DFT results

transition-state theory with Eckart tunneling on r2SCAN-D4//ωB97X-D3(BJ) run on the gas-phase ligand exchange BBr3 + SiH2Cl2 → BHBr2 + SiHBrCl2 (remark: not checked against measurements) finished: common logarithm of the high-pressure limiting rate coefficient in cm³ molecule⁻¹ s⁻¹ at 100 °C = -25.5, common logarithm of the high-pressure limiting rate coefficient in cm³ molecule⁻¹ s⁻¹ at 200 °C = -23.3, common logarithm of the high-pressure limiting rate coefficient in cm³ molecule⁻¹ s⁻¹ at 300 °C = -21.8, common logarithm of the high-pressure limiting rate coefficient in cm³ molecule⁻¹ s⁻¹ at 400 °C = -20.8